Simulation summary

Formula, Space group, System, Functional, Result
ThTiO4 (thorium titanium oxide), "I4_1/a, no. 88", -, HSE06, formation energy -3.60 eV per atom
Mg4VO5 (magnesium vanadium oxide), "I4/m, no. 87", "temperature: 300, grain: 20, mass of: V, mass: 24.3", "Boltzmann equation in r²SCAN+U, with V's mass set to 24.3", "average phonon linewidth-to-frequency ratio at 300 K from the r2SCAN+U Boltzmann transport equation with the mass of one element modified 0.60 %; coherence fraction κC/κL at 300 K (r2SCAN+U, BTE, one element's mass changed) 1.98 %; ratio of four-phonon to total scattering for heat-transporting modes at T = 300 K in an r2SCAN+U BTE calculation with the mass of one atomic species altered 8.1 %; Λ50 at 300 K (phonon BTE, r2SCAN+U, mass of one element changed) 57.1 nm"
pseudobrookite cobalt dititanate, -, -, "harmonic phonons (r²SCAN+U, with PBEsol+U's Born charges)", minimum Γ-point optical phonon frequency using r2SCAN with a Hubbard U correction (imaginary modes negative) 105 1/cm; average phonon frequency (r2SCAN+U) 376.8 1/cm; r2SCAN+U ZPE 70.1 meV per atom; maximum phonon frequency (r2SCAN+U) 859 1/cm
Ba-Zn-Al compound BaZn3Al2, "Cmcm, no. 63", pair: Al Zn, "a learned potential, in random cells that it relaxed and DFT didn't", "chemical ordering energy from an ML potential on its own optimized structures, without DFT reoptimization 16 meV per atom"
GdGaCl (gadolinium gallium chloride), "R-3m, no. 166", -, r²SCAN+rVV10, atomic volume 24.3 A^3/atom
Y4Ga2O9 (yttrium gallium oxide), "P2_1/c, no. 14", -, r2SCAN, bulk modulus K 135 GPa
zinc-blende beryllium telluride, -, -, r2SCAN, atomic volume 22.6 A^3/atom
GeSbS, "P-1, no. 2", -, r²SCAN+rVV10, formation energy -0.12 eV per atom
K2NaTiOF5, "I4, no. 79", -, r2SCAN, net spin moment 0.00 Bohr magnetons per atom
MgSb2Te4, "R-3m, no. 166", "temperature: 900, bands: hse06, doping: 20", "Boltzmann transport at a constant relaxation time (r²SCAN's bands fitted to HSE06's, with spin-orbit coupling)", "thermopower at 900 K for electron doping of 10²⁰ cm⁻³ within the constant scattering time approximation -247 μV K⁻¹; conductivity effective mass at an electron concentration of 10²⁰ cm⁻³ and 900 K 0.39 mₑ; Nv*K* for electrons (n = 10²⁰ cm⁻³, T = 900 K) 4.2; maximum n-type power factor at 900 K (τ = 10 fs) 84.9 μW/(cm K²); doping-optimised n-type power factor along the most favourable axis at 900 K for a 10 fs scattering time 88.1 μW/(cm K²); n-type power factor anisotropy at 900 K (best-axis peak over worst-axis value at the same doping) 1.0"
Li2SrSnTe4, I-42m, -, "PBEsol, with the gap widened to HSE06's", optical dielectric constant ε∞ with the gap opened to match HSE06 6.8; static dielectric constant with the band gap corrected to the HSE06 value 13.3
antiperovskite La3AlN, "Pm-3m, no. 221", -, "r²SCAN, quasi-harmonic to first order", "r²SCAN orientation-averaged coefficient of linear thermal expansion at 300 K 7.94 ppm/°C; mean αL (r²SCAN, 300–1000 K) 8.4 ppm/°C; thermodynamic Gruneisen parameter γth at T = 300 K from the r2SCAN meta-GGA 1.09; (∂P/∂T)_V at 300 K (r2SCAN) 1.62 MPa/K"